First-principles data

amorphous Ga-Zn-O with Ga:Zn = 1:5, O atom (bonded to 4 Zn at 1.95 to 2.08 Å) (the lower in coupling of 2 such), quenched sample no. 4, free of defects by DFT (r2SCAN) (remark: such values missed their lab check; a learned potential made the glass) → oxygen-17 quadrupolar coupling C_Q -1.54 MHz, electric field gradient asymmetry parameter 0.70
WC in P-6m2, hexagonal, interstitial Br, Br kicks out one C and occupies its site, Br2 partial pressure of 1 bar, neglecting compound formation by DFT (r2SCAN) (remark: not checked against measurements; the small cell strains the interstitial, raising its energy) → log10 of the bromine solubility (atoms per host atom) at 100 °C -151.9, log10 of the bromine solubility (atoms per host atom) at 400 °C -86.4, log10 of the bromine solubility (atoms per host atom) at 800 °C -55.9
bare Cu(111), reaction Me* + H* → CH4 (ligand's removal by adsorbed hydrogen; following CH4 → Me* + H*), 0.88 nm² cell by transition-state theory on rev-vdW-DF2//r2SCAN+rVV10 (remark: not checked against measurements) → log10 k (k in s⁻¹) at 100 °C 3.0, log10 k (k in s⁻¹) at 200 °C 5.3, log10 k (k in s⁻¹) at 300 °C 6.8, log10 k (k in s⁻¹) at 400 °C 7.8
tetragonal (P42/nmc) HfO2 with C on 3.12% of the anion sites and compensating vacancies on 3.12% of the O sites, stress-free, Hf32C2O60 cell by r2SCAN+rVV10 (remark: the tetragonal cell is distorted, and is tetragonal only on average) → mass density 10.505 g cm⁻³, effective polar phonon frequency 222 1/cm
2H-WS2 (P63/mmc) with Hf on 4.17% of the W sites (7.7×10²⁰ cm⁻³), bulk layered crystal, periodic array of neutral dopants, at the undoped r2SCAN+rVV10 lattice, no spin-orbit coupling by TASK on r2SCAN+rVV10 geometries (remark: not checked against measurements; its carriers just fill a band of the ordered array, and might be free in a random alloy) → energy of the conduction-band valley at fractional position 0.25 along the K→H line relative to the conduction-band minimum, undoped host 0.022 eV, doped-minus-undoped energy of the conduction valley at 0.25 of the way from K to H relative to the conduction band edge 0.032 eV
Ta(110) (clean surface), F atom (bonded to C; one of 6 alike) of intact adsorbed hexafluoroacetylacetone (enol), surface concentration Γ = 0.81 nm⁻² by r2SCAN ΔSCF on r2SCAN+rVV10 geometries (remark: not checked against measurements) → core-level F 1s binding-energy shift (relative to F bonded to C in gaseous Hhfac, a mean over 6 such atoms, after adding the adsorbate-free surface's work function) -1.88 eV, initial-state part of the F 1s shift (relative to F bonded to C in gaseous Hhfac, a mean over 6 such atoms, after adding the adsorbate-free surface's work function) 0.03 eV, final-state (screening) part of the F 1s shift (relative to F bonded to C in gaseous Hhfac, a mean over 6 such atoms, after adding the adsorbate-free surface's work function) -1.91 eV
amorphous In-Ga oxide (In:Ga = 3:1), O atom (bonded to 3 In; to 4 In without the defect; 1.98 Å from the defect) at an O vacancy (charge +2; the missing O was bonded to 3 In and 1 Ga; nearest metals In at 2.0 Å, In at 2.0 Å, Ga at 2.2 Å, In at 2.6 Å and Ga at 3.7 Å) by HSE06 on r2SCAN geometries (remark: such values missed their lab check; a learned potential made the glass) → oxygen-17 quadrupolar coupling C_Q 4.97 MHz
the reactant complex of the gas-phase protolysis Hf(N(CH3)2)4 + (CH3)3CNH2 → Hf((CH3)3CNH)(N(CH3)2)3 + HN(CH3)2, singlet by ωB97M-V//ωB97X-D3(BJ) (remark: not checked against measurements) → enthalpy change from the free reactants at 298 K -58.5 kJ/mol
a-Al2O3/a-SiO2 stack, O atom (bonded to 2 Si at 1.62 to 1.63 Å with an angle of 136°; 4.8 Å from the defect's centre; 2.6 Å into the amorphous SiO2 from the interface) at an O vacancy (charge 0; 4.8 Å into the amorphous SiO2 from the interface) in a stack by PBEsol ΔSCF on HSE06 geometries (remark: atoms' shifts narrowly missed their lab check; one small model of the interface; includes this model's interface dipole) → O 1s chemical shift from the average binding energy in the bulk-like region of the amorphous Al2O3 in the absence of the defect 0.65 eV, initial-state (IS) core-level shift ΔEIS of O 1s, with the mean binding energy inside the defect-free amorphous Al2O3 taken as zero 0.22 eV, final-state shift ΔEFS(O 1s) vs. the mean line inside a-Al2O3 without the defect 0.43 eV
substitutional gallium (Ga_Si) near the interface in an amorphous SiO2-on-InGaZnO4 stack, both layers amorphous, 5.7 Å into the amorphous SiO2 from interface 1, at a site bonded to 4 O, Fermi level at the VBM of amorphous InGaZnO4, against α-Ga and Si by DFT (r2SCAN) (remark: one site in one model; not checked against measurements) → defect formation energy in charge state -1 6.20 eV
amorphous In-Ga-O with In:Ga = 2:1, O atom (bonded to 3 In and 1 Ga; 2.48 Å from the defect) at interstitial H (charge +1; as a hydroxyl; nearest metals In at 2.6 Å, In at 2.6 Å, In at 2.8 Å, Ga at 2.8 Å and Ga at 3.0 Å) by HSE06 on r2SCAN geometries (remark: such values missed their lab check; a learned potential made the glass) → oxygen-17 quadrupolar coupling C_Q -2.28 MHz
tetragonal rutile SnO2, complex formed by a Sn vacancy defect and a Ta-on-Sn substitution, in the lowest-lying minimum on its diffusion path by DFT (r2SCAN) (remark: not checked against measurements) → P_min (q = -3, EF at VBM), lowest principal value of the elastic dipole tensor Pij (P > 0 for expansion) 4.5 eV, P2 (principal elastic dipole components ordered P1 ≤ P2 ≤ P3, positive = expansive), q = -3, EF = E_VBM 9.5 eV, highest elastic dipole principal value for the defect with charge -3, Fermi level at the top of the valence band (expansion positive) 11.1 eV
amorphous LaAlO3, one Ar atom by r2SCAN+rVV10 (remark: not checked against measurements; a learned potential made the glass; in some cells one of the path's saddles is unconfirmed, so the barrier may be too low, or counted from a lower form of the glass, or a structure isn't fully relaxed) → energy barrier for diffusion along the easiest path through the glass (highest point minus lowest-energy site, median of 5 supercells) 2.58 eV, ZPE-corrected Ea for diffusion (energy maximum on the lowest-barrier route through the amorphous solid, relative to the deepest site, median of 5 cells) 2.58 eV
GaN(10-10), with one NH2 on each top Ga and one H on each top N, after replacing 2.0 NH2 per nm² by Cl, 0.99 nm² cell by r2SCAN+rVV10 → initial mean Bader charge of surface Ga later bonded to 1 added Cl 1.69 e, Q_Bader (mean, after modification) of surface Ga bonded to 1 added Cl 1.67 e, average backbond length to N before the modification for surface Ga bound to 1 of the added Cl (intact backbonds only) 1.954 Å, final mean length of surviving Ga–N back bonds at surface Ga coordinated by 1 added Cl 1.928 Å
interstitial O in amorphous Ga-Zn oxide (Ga:Zn = 1:2), at a site where it rests at charge 0 as a peroxide ion, with O bonded to Ga at 1.89 Å, Zn at 1.98 Å, and O bonded to Zn at 1.96 Å, Zn at 1.98 Å, Fermi level at the conduction band minimum, against ½O2 by hybrid DFT (HSE06) (remark: a learned potential made the glass; not checked against measurements, and a related check on crystals missed; one site in one model; includes a lasting rearrangement of the glass) → formation energy in charge state -2 -2.27 eV
solid Ga(C9H16NO2)3 (C9H16NO2 has SMILES CCOCCN=C(C)C=C(C)[O-]), P21/c phase, molecular solid, 4 formula units in each primitive cell by rev-vdW-DF2 (remark: this method missed its lab check on differences between like compounds; this functional's sublimation energies depend on the pseudopotentials) → static-lattice sublimation energy 171.5 kJ/mol, Δ_subH at 298 K (approximated by static Δ_subE − 2RT) 166.5 kJ/mol, energy cost of breaking up the lattice into free molecules without geometry relaxation 186.6 kJ/mol, molecular relaxation energy (gas-phase minimum minus isolated molecule at its crystal geometry) -15.1 kJ/mol
surface step CH2NCCH* → CHCN* + CH2* on aluminum/copper-terminated η2-CuAl(001), cell axes b < c < a by rev-vdW-DF2 (remark: not checked against measurements) → reaction energy for separately adsorbed reactants and products -0.47 eV
zinc-blende GaP, complex formed by a Te-on-P substitution and a N-on-P substitution, q = +1, point group Cs by RPBE at r2SCAN's lattice → average distance between the defect N and its 4 neighbouring Ga atoms in a supercell of 64 lattice sites sampled at a single k-point 2.062 Å
Ir in Fm-3m, cubic, (111) cleavage through a layer of substitutional Te on Ir sites, Te coverage 3.91 atoms nm⁻² or 1 per 4 primitive 1×1 cells of the plane, no net cell charge, cut through a 2.22 Å interlayer gap, Te embedded in the bulk before separation by DFT (r2SCAN) → Bader charge on Te 0.86 e, closest Te-Ir contact 2.718 Å, sheet-normal dilatation 0.16 Å
S-doped AlAs (F-43m, 3.4×10²⁰ cm⁻³, 1.56% of As sites substituted), neutral dopants in a periodic supercell, undoped r2SCAN lattice parameters, without SOC by LAK on r2SCAN geometries (remark: not checked against measurements) → calculated undoped host band gap 2.168 eV
zinc-blende GaAs, Cr-on-Ga substitution, charge 0, spin 3/2, about C3v symmetry, nucleus: As with 4 Ga at 2.45 to 2.46 Å, 6.18 Å from the atom with the most spin, mean of 6 alike by hybrid DFT (HSE06) (remark: the isotropic part lacks core polarization; in a test radical the isotropic part was over 25% off the all-electron value) → Fermi contact hyperfine constant of ⁷⁵As -1.83 MHz, axial component T of the As-75 hyperfine tensor (A∥ = a_iso + 2T) -2.32 MHz
a-InGaZnO (In:Ga:Zn = 1:2:1), O atom (neighbours Ga at 1.81 Å (which has 4 O), Zn at 1.87 Å (3 O), In at 2.08 Å (5 O); 2.71 Å from the defect) at an O vacancy (charge 0; the missing O was bonded to 1 In, 1 Ga and 1 Zn; nearest metals Ga at 1.7 Å, In at 1.8 Å, Zn at 1.9 Å, Ga at 3.7 Å and In at 4.0 Å), 1 eV line broadening, absolute energy scale set by the measured peak of ZnO by r2SCAN with a full core hole (remark: such values missed their lab check; a learned potential made the glass) → O K-edge onset energy (σ = 0.25 Mb) 532.11 eV, centroid energy of the O K-edge absorption spectrum between 528 and 548 eV 538.87 eV, 1st peak energy in O K-XANES (of 4 peaks) 533.5 eV, E_peak (O K-edge XAS, 2nd of 4 peaks) 536.5 eV, O K-edge XANES peak position (peak 3 of 4) 539.0 eV, X-ray absorption peak energy Ep (O K edge, 4th of 4 peaks) 544.0 eV
α-cristobalite SiO2(101) with 4.9 single silanols per nm², band of the symmetric Hf-N stretch of N bonded to two C and Hf (mixed with the rock of CH3 bonded to N; symmetric N-C stretch of CH3 bonded to N; one mode per cell) at the reacting site after the step La-O-H* + Hf(NMe2)4 → La-O-Hf(NMe2)3* + HNMe2 (earlier: LaCp3 binds at O-H and loses Cp as CpH, then H2O replaces the grafted group's Cp with OH, releasing CpH (twice)), 1.6 nm² cell by r2SCAN+rVV10 (remark: not checked against measurements; other bonds also changed, which the equation doesn't show; the product may have lower forms) → infrared band strength per cell for out-of-plane polarisation 0.0 km/mol
(2×1)-reconstructed Ge(100) surface with each dimer atom capped by a single H, etch step (*Ge)2(*GeH)Ge• + PF5(g) → (*Ge)2(*GeH)GeF + PF4(g) (the dangling bond taking F from PF5), cell area 1.28 nm² by rev-vdW-DF2//r2SCAN+rVV10 (remark: not checked against measurements; other bonds change too) → reaction energy from separated reactants to separated products 0.59 eV, ΔE (separated reactants → adsorbed products) -0.15 eV, energy required to desorb the volatile reaction product 0.74 eV
gaseous SiCl3(OSiMe3), name: trichloro(trimethylsiloxy)silane by binary-encounter-Bethe (BEB) theory on G0W0 levels//ωB97X-D3(BJ) (remark: this method missed its lab check) → σ_max (total electron-impact ionization) 26.4 Å²
aminated monoclinic HfO2(001) (bridging NH2: 3.8 nm⁻², bridging OH: 3.8 nm⁻²), surface Hf atom (bonded to 5 O and N, and to O of the adsorbate; 1.3 Å below the adsorbate-free surface's top heavy atom) beside intact adsorbed RuO4, surface concentration Γ = 0.95 nm⁻² by r2SCAN+rVV10 (remark: the surface is metastable, as it has a lower form) → minimum bond distance r_min(Hf–O) 2.00 Å, longest Hf–O bond 2.22 Å, interatomic distance between bonded Hf and N atoms 2.22 Å, length of the Hf-O bond to the adsorbed species 2.38 Å
Si3Ge (P-4m2) with Be on 6.25% of the Ge sites (7.5×10²⁰ cm⁻³), ordered alloy, periodic array of neutral dopants, at the undoped r2SCAN lattice, site symmetry -42m by DFT (r2SCAN) (remark: not checked against measurements) → mean nearest-neighbour distance of beryllium 2.233 Å, displacement of the Be atom from its ideal lattice site 0.00 Å, ⟨dNN⟩ of the replaced atom in the pure host 2.396 Å
reaction MoH2Cp2(g) + 5 O2(g) → Mo(s) + 10 CO(g) + 6 H2(g) by optB88-vdW//rev-vdW-DF2 (remark: this method missed its lab check, putting depositions too far uphill) → ΔE_elec of reaction -9.31 eV, Gibbs free energy change at 200 °C for gaseous reactants and products each at 1 bar -17.70 eV, Gibbs free energy change at 300 °C for gaseous reactants and products each at 1 bar -19.17 eV, Gibbs free energy change at 400 °C for gaseous reactants and products each at 1 bar -20.64 eV
periclase (MgO), B-on-O substitution by r2SCAN with HSE06 band edges (remark: an unsure finite-size correction; the host's gap may be too narrow) → (4+/3+) level relative to the valence band maximum 1.89 eV
zinc-blende InP in F-43m, cubic, complex formed by P on the In site and P on the In site, q = +2, point group Cs by DFT (r2SCAN) (remark: the defect has a further local mode, which wasn't calculated; further local modes may be missing; may depend on the cell's size and k-points) → average distance of 4 P neighbors from the defect's P having the shorter nearest-neighbor P distance 2.261 Å, mean distance from P to 3 P neighbours (for the defect's P with the longer distance to its nearest P) 2.275 Å, total spin moment m_spin 0 μ_B
amorphous In-Zn-O with In:Zn = 2:1, Zn atom (bonded to 4 O; 3.10 Å from the defect) at an O vacancy holding one H (charge -1; as H on metal; the missing O was bonded to 3 In; nearest metals In at 1.9 Å, In at 2.0 Å, In at 2.7 Å, Zn at 3.0 Å and Zn at 3.1 Å) by DFT (r2SCAN) (remark: not checked against measurements; a learned potential made the glass; it may ionize in a larger cell; metals trap two of the electrons, and in HSE06 such forms are almost never as stable as charge +1; without the cell's charged background, about 0.2 eV higher per unit of positive charge; with the core hole its sign may differ) → Zn 1s XPS binding energy shift (initial-state approximation) referenced to the mean of all Zn sites in the defect-free film 0.20 eV, initial-state Zn 1s core-level binding energy shift relative to the same atom in the defect-free structure 0.09 eV
β-Si3N4, complex formed by a Mg-on-Si substitution and a Hf-on-Si substitution, lowest formation energy configuration for each q by DD-r2SCAN (remark: its two charges lie on unlike sites or axes; not checked against measurements) → (0/-) level relative to the valence band maximum 1.09 eV, pressure coefficient of the (0/-1) transition level relative to the valence band maximum 10 meV/GPa, d(EC − ET)/dp, 0/-1 level 5 meV/GPa